{"formula": "La₃AgIn₂Se₈", "sg": "Cmc2₁", "xc": "Boltzmann equation in r2SCAN", "proportion of the phonon thermal conductivity due to interband tunnelling at 300 K in r2SCAN [%]": 40, "κ_ph anisotropy ratio (max/min, 300 K, r2SCAN-BTE)": 1.74, "lowest directional κ_L at 300 K (r2SCAN, phonon BTE) [W/m-K]": 0.54, "mean relative phonon linewidth at 300 K (r2SCAN) [%]": 4.3, "r2SCAN BTE lattice thermal conductivity at 300 K, averaged over x, y and z [W/m-K]": 0.67}
{"formula": "beta-SnS", "xc": "HSE06 with spin-orbit coupling", "theoretical band gap [eV]": 0.55, "experiment": "SnS (Pnma): band gap = 1.1 eV"}